DFT results

r2SCAN predicts that KNa2ZnH5 (Immm) (-1.5% biaxial strain in the (001) plane) has a distance from potassium to the furthest atom in its first coordination sphere of 2.847 Å and a relative change in the (001) interplanar spacing of 0.701 %. r2SCAN predicts that K2ThCu2S4 (C2/m) (+1% (100) biaxial strain) has a distance from potassium to the furthest atom in its first coordination sphere of 3.745 Å and a relative change in the (100) interplanar spacing of -0.517 %. r2SCAN gives KGaSe2 (C2/c) (+2.4% (001) biaxial strain) a distance from potassium to the furthest atom in its first coordination sphere of 3.630 Å and a relative change in the (001) interplanar spacing of -0.781 %. r2SCAN predicts that ordered Rb0.75K0.25I (Cmmm) (-2% (001) biaxial strain) has a distance from potassium to the furthest atom in its first coordination sphere of 3.605 Å and a relative change in the (001) interplanar spacing of 1.674 %.